DFT results

| Formula | Method | Remark | Result |
|---|---|---|---|
| Pm-3m PdCu3(111) on Fd-3m C(111) | r2SCAN+rVV10 with HSE06 band edges | this method failed a lab check: a barrier's change between two metals on one substrate | Schottky barrier Φ$_{n}$ 4.48 eV; Schottky barrier Φ$_{p}$ 0.829 eV |
| Ti on In2AsP(001) | r2SCAN with HSE06 band edges | this method failed a lab check: a barrier's change between two contacts on one III–V crystal; this method failed a lab check: a barrier's change between two nitrides or other such compounds on Si or Ge | Schottky barrier Φ$_{n}$ -0.0587 eV; Schottky barrier Φ$_{p}$ 0.809 eV |
| hexagonal GaN (10-10) contacted by Ta$_{2}$Se$_{3}$ (10-1) | r2SCAN+rVV10 with HSE06 band edges | this method failed a lab check: a barrier's change between two metals on one substrate | Schottky barrier Φ$_{n}$ 1.68 eV; Schottky barrier Φ$_{p}$ 1.52 eV |
| Li$_{2}$Te (110) contacted by RuO$_{2}$ (100), coincidence cell 4 | r2SCAN+rVV10 with HSE06 band edges | this method failed a lab check: a barrier's change between two metals on one substrate | Schottky barrier Φ$_{n}$ 2.53 eV; Schottky barrier Φ$_{p}$ 0.390 eV |
| Si (111) contacted by CaGe | r2SCAN with HSE06 band edges | - | Schottky barrier Φ$_{n}$ 0.648 eV; Schottky barrier Φ$_{p}$ 0.471 eV |
| Sc$_{2}$O$_{3}$ (110) covered by Y (0001) | r2SCAN+rVV10 with HSE06 band edges | - | Schottky barrier Φ$_{n}$ 1.02 eV |
| Au on BeTe(110) | r2SCAN with HSE06 band edges | this method failed a lab check: a barrier's change between two contacts on one III–V crystal; this method failed a lab check: a barrier's change between two nitrides or other such compounds on Si or Ge | Schottky barrier Φ$_{n}$ 1.67 eV; Schottky barrier Φ$_{p}$ 0.743 eV |
| Pbcn V2C(111) on P21/c HfO2(11-1) | r2SCAN+rVV10 with HSE06 band edges | this method failed a lab check: a barrier's change between two metals on one substrate | Schottky barrier Φ$_{n}$ 1.45 eV; Schottky barrier Φ$_{p}$ 4.21 eV |
| BaCeO$_{3}$ (010) contacted by Pt (100) | r2SCAN+rVV10 with HSE06 band edges | this method failed a lab check: a barrier's change between two metals on one substrate | Schottky barrier Φ$_{n}$ 1.93 eV; Schottky barrier Φ$_{p}$ 1.97 eV |
| SiGe (100) contacted by SrSi | r2SCAN with HSE06 band edges | - | Schottky barrier Φ$_{n}$ 0.680 eV; Schottky barrier Φ$_{p}$ 0.354 eV |
| BaWO$_{4}$ (001) contacted by Ir (100) | r2SCAN+rVV10 with HSE06 band edges | this method failed a lab check: a barrier's change between two metals on one substrate | Schottky barrier Φ$_{n}$ 2.12 eV; Schottky barrier Φ$_{p}$ 4.10 eV |
| Gd3Si5 on InGaP2(110) | r2SCAN with HSE06 band edges | this method failed a lab check: a barrier's change between two contacts on one III–V crystal; this method failed a lab check: a barrier's change between two nitrides or other such compounds on Si or Ge; 4f levels left out | Schottky barrier Φ$_{n}$ 0.626 eV; Schottky barrier Φ$_{p}$ 1.11 eV |